Task: estimate the r²SCAN result for neutral Nb on the Co site in Ti-Nb-Mo-Co compound TiNbMoCo in No. 216 (32-atom cell, μi = μi(pure element)) (remark: doubtful).
Answer: formation energy E_f 0.90 eV

Task: estimate the PET-OMAD-S (machine-learned potential) result for a neutral vacancy on the N sublattice (next to 3 Nb and 3 Ta) in zirconium tantalum niobium nitride (ZrTa2NbN4) in No. 187 (32-atom cell, μi = μi(pure element)).
Answer: formation energy E_f 2.35 eV

Q: What does r²SCAN give for a neutral Ti vacancy (site 2 of 3) in HfNbTi3C5 in I4mm (50-atom cell, from the pure elements) (remark: doubtful: the cell's symmetry or starting geometry may have kept it from a lower structure)?
A: The formation energy E_f is 8.74 eV.

Task: estimate the PBEsol result for a neutral Nb vacancy in NbPd6Sn in P4/mmm (32-atom cell, from the pure elements).
Answer: formation energy E_f 1.92 eV

Task: estimate the MACE-MPA-0 (machine-learned potential) result for a neutral vacancy on the Sb sublattice (site 1 of 5) in Ga2Al4AsSb5 in No. 5 (36-atom cell, μi = μi(pure element)).
Answer: formation energy E_f 2.83 eV

Task: estimate the PET-OMAD-S (machine-learned potential) result for neutral Sn on the Ag site (site 6 of 7) in Au-Ag-Sn compound AuAg12Sn3 in No. 38 (32-atom cell, μi = μi(pure element)).
Answer: formation energy E_f -0.04 eV

Q: What does HSE06 give for a neutral Al vacancy in AgCuAl6 in Fm-3m (32-atom cell, from the pure elements) (remark: doubtful: it includes the strain energy of another functional's geometry)?
A: The formation energy E_f is 0.31 eV.

Q: What does OFR2 give for a neutral vacancy on the Zr sublattice in Hf-Zr-Bi compound HfZrBi in No. 107 (27-atom cell, μi = μi(pure element)) (remark: doubtful: it includes the strain energy of another functional's geometry)?
A: The formation energy E_f is 1.93 eV.